Simulation summary

Vanadium replacing Zn in wurtzite zinc oxide (charge +1, spin 1, about C3v symmetry, nucleus: Zn with 4 O at 1.95 to 2.04 Å, 3.22 Å from the atom with the most spin, mean of 3 alike) was studied in DD-PBE0 on HSE06 geometries, where its ⁶⁷Zn quadrupolar coupling constant CQ equals 13.7 MHz and its net spin within the atom's Voronoi cell equals 0.002 electrons.